First-principles data

formula	case	method	calculated band gap [eV]	observed
NaCl-type SrO	(111)-plane biaxial strain: +1%	GGA-PBEsol	3.14	unstrained SrO (rock-salt, Fm-3m): band gap 5.9 eV